## Fe5Pd7 (space group C2/m)
LDA results
magnetic moment per atom: 1.41 μB/atom

## Pt2Co5Rh (space group I4/mmm, tetragonal), neutral V_Pt, 32 atoms/cell
GAM results
density of states N(E) averaged over approximately EF ± 0.4 eV: 1.133 states/eV per atom
near-EF spin polarization: -71.61 %
M_tot per cell: 44.88 μ_B
largest local magnetic moment (spin contribution): 1.988 μ_B

## Ga2Sc5Si (space group Fmmm, orthorhombic), neutral V_Sc (11-fold site), 32 atoms/cell
OFR2 results
density of states N(E) averaged over approximately EF ± 0.4 eV: 0.931 states/eV per atom

## L12 Ni3Ge (space group Pm-3m), Re substituting for Ni, 1 in 24
HSE06 results
density of states N(E) averaged over approximately EF ± 0.4 eV: 0.452 states/eV per atom